PET-OMAD-S (machine-learned potential) predicts that Cl1 I3 Na4 (Pm-3m, No. 221) has a volume of 30.6 Å³ per atom.
PW91 gives lead cadmium selenide (PbCdSe<sub>2</sub>) (R-3m, No. 166) a mean electron effective mass of 0.19 electron masses.
PBEsol predicts that gallium arsenide (+3% uniaxial strain along [001], other dimensions held) has a mean distance to the nearest neighbour of 2.489 Å, a shortest distance from As to its first shell of neighbours of 2.489 Å and a longest distance from As to its first shell of neighbours of 2.489 Å.
LDA gives zirconium vanadium silicide (ZrVSi<sub>2</sub>) (P4/mmm, No. 123) a volume of 16.4 Å³ per atom.